DFT results

TaV₂Mo₈ intermetallic (C2/m) was studied in r²SCAN, where its absorption of a small sphere in water (400 to 700 nm) equals 9.9 μm²/μm³ and its absorption of a small sphere in water (700 to 1350 nm) equals 3.7 μm²/μm³.
Within r²SCAN, PdIn₆Sn₂ intermetallic (Amm2) is found to have an absorption of a small sphere in water (400 to 700 nm) of 7.6 μm²/μm³ and an absorption of a small sphere in water (700 to 1350 nm) of 1.8 μm²/μm³.